Computed values

La8RuIrPt2 in P2/m, Ag substituting for Pt, 1 in 8 | rev-vdW-DF2 (remark: doubtful: it includes the strain energy of another functional's geometry) | ΔE_sub 2.2 eV
ZrTi2SnSe8 in No. 12, 2D sheet, N = 2 layers | LDA | work function Φ 5.9 eV
Hf2Ir in No. 227, Ti_Hf (6-fold site), 1 out of 16 | HSE06 (remark: doubtful: it includes the strain energy of another functional's geometry) | ΔE_sub -0.2 eV
In4Al3P3As4 in No. 1 | HSE06 | theoretical largest gap near E_F 1.252 eV | theoretical HOMO-LUMO energy gap ΔE_HL 1.252 eV
CePt in Cmcm, (110) surface, 3.6 Å film | PBEsol | ⟨d_NN⟩ 2.709 Å | separation of the film's two opposite outermost atomic planes 2.166 Å | closest atom–atom distance 2.709 Å
Mn2NiO8 in No. 147 | HSE06 | largest single-site spin moment (m_max) 1.635 Bohr magnetons
ZrI2Cl in No. 38 | vdW-DF3-opt2 (remark: doubtful: it includes the strain energy of another functional's geometry) | ΔE_f -1.5 eV per atom
WFe4Zn in F-43m, neutral Zn vacancy, 24-atom cell, from the pure elements | r2SCAN+rVV10 | E_form 2.8 eV
La8PtAu2, (110)-cut slab, ≈10-Å-thick layer, indices in the ordered crystal's lattice basis | vdW-DF3-opt2 | electronic density of states near the Fermi level (within about 0.2 eV) 1.327 states/eV per atom
ordered Hg0.5Zn0.5Se0.125S0.125Te0.75 in No. 1 | N12 | ΔE_mix vs. Cm Hg2Zn2STe3 and Cm Hg2Zn2SeTe3 0.057 meV/atom
ordered WSe0.5Te1.5 in No. 8 | r2SCAN+SOC (remark: doubtful) | harmonic mean of the directional hole effective masses 0.446 m_e
AsNbO4 in No. 2 | r2SCAN+rVV10 | lattice parameter a 5.117 Å | b 5.119 Å | lattice parameter c 6.743 Å
VFeMo6B8 in No. 8 | r2SCAN (remark: doubtful: it includes the strain energy of another functional's geometry) | ΔE_mix vs. Pm VMo3B4 and Pm FeMo3B4 -0.386 meV/atom
MgTaPd6 in P4/mmm, neutral Ta vacancy, 32-atom cell | HSE06 | electronic density of states near the Fermi level (within about 0.4 eV) 0.565 states/eV per atom
ordered Sc2Cd0.5Zn0.5O4 in No. 216, Zn_Sc⁰, 28-atom supercell | r2SCAN+D3(BJ)-ATM | net magnetic moment of the simulation cell (spin only) 1 Bohr magnetons | largest single-site spin moment (m_max) 0.168 Bohr magnetons
HfSn3S5Se3 in No. 6, 2D sheet, 1-layer | r2SCAN+rVV10+SOC | electron effective mass 0.32 m_e